Simulation summary

[r²SCAN] rhodium boride Rh₃B₂ (space group #167): bulk resistivity times mean free path along the axis where the product is largest = 12.9 ×10⁻¹⁶ Ω m²
[r²SCAN] Hf₂TiRh₃ intermetallic (space group #164): bulk resistivity times mean free path along the axis where the product is largest = 7.11 ×10⁻¹⁶ Ω m²
[r²SCAN] HfMoAl (space group Pnma): bulk resistivity times mean free path along the axis where the product is largest = 28.9 ×10⁻¹⁶ Ω m²
[r²SCAN] TiNiSi-type ScRuSi: bulk resistivity times mean free path along the axis where the product is largest = 23.9 ×10⁻¹⁶ Ω m²